compound & space group & system & functional & on-site force constant of B (softest direction) [eV/Å²] & on-site force constant of B (intermediate direction) [eV/Å²] & on-site force constant of B (stiffest direction) [eV/Å²] \\
\hline
rhombohedral GaInZnO$_4$ & No. 160 & boron-on-gallium substitution ($\mathrm{B_{Ga}}$), ordered model, charge +2, B relaxed off the site & DFT (PBEsol) & 20.6 & 25.6 & 29.3 \\